First-principles data

| Crystal | Symmetry | Functional | Result |
|---|---|---|---|
| CsCdInBr$_{6}$ | #149 | r2SCAN+rVV10 | minimum indium–bromine bond distance d$_{min}$ 2.69 Å; minimum cadmium–bromine bond distance d$_{min}$ 2.77 Å; minimum cesium–bromine bond distance d$_{min}$ 3.56 Å |
| Y$_{2}$MgTe$_{4}$ | #12 | r2SCAN+rVV10 | minimum magnesium–tellurium bond distance d$_{min}$ 2.91 Å; minimum yttrium–tellurium bond distance d$_{min}$ 3.02 Å |